[DFT (PBEsol)] Sn2AlNi2 (P-3m1): magnetization M = 0.00 μB/atom
[r²SCAN+rVV10] Bi2Sr5Te2 (R-3m): magnetization M = 0.00 μB/atom
[HSE06 hybrid DFT] MnMgCu9KSb4S13 (C2) (remark: the magnetic order is undecided): magnetization M = 0.17 μB/atom
[r²SCAN+rVV10] WMoSe4 (Ama2): magnetization M = 0.00 μB/atom
[r²SCAN+rVV10] NiKGe (P4/nmm): magnetization M = 0.00 μB/atom
[r²SCAN+rVV10] vanadium monosulfide (P63/mmc): magnetization M = 0.00 μB/atom
[r2SCAN meta-GGA] PtPd2Nb (I-4m2): magnetization M = 0.00 μB/atom
[r2SCAN meta-GGA] Hg4Cu11Ge5Te20 (I-42m): magnetization M = 0.00 μB/atom
[r2SCAN meta-GGA] Sc39SrO5N35 (P4/m): magnetization M = 0.00 μB/atom
[r2SCAN meta-GGA] lutetium oxyhydroxide (Pnma): magnetization M = 0.00 μB/atom
[r²SCAN+rVV10] Al2Ti3N2 (R-3m) (remark: the magnetic order is undecided): magnetization M = 0.09 μB/atom
[HSE06+D3] W2KO4F5 (P2/c): magnetization M = 0.00 μB/atom
[r2SCAN meta-GGA] Lu2Ca2LiNaSi2O8F4 (I41/acd): magnetization M = 0.00 μB/atom
[r2SCAN meta-GGA] ThPd3Au4 (P4mm): magnetization M = 0.00 μB/atom
[r²SCAN+rVV10] Hg2Cd5Zn2Te3Se6 (I-4m2): magnetization M = 0.00 μB/atom
[DFT (PBEsol)] W3ScB4 (Amm2): magnetization M = 0.00 μB/atom